Simulation summary

[PBEsol on r²SCAN+rVV10 geometries] a shorted capacitor of polar (Pca21) HfO2 (001) between Ti-ended TiN(111) electrodes, 8 cation planes thick, rock-salt TiN strained to fit the film, abrupt single-domain model, polarization counted from cubic fluorite, with 1/2 O added for each outermost cation at its top interface, at the top electrode (remark: the same calculation in r2SCAN+rVV10 missed its lab check; includes any change in the interface's bonding): ΔφBn on switching P from pointing toward the electrode to pointing away from it = 0.05 eV